- NbGa (No. 11): DFT-PBEsol cell volume per atom 16.2 Å³/atom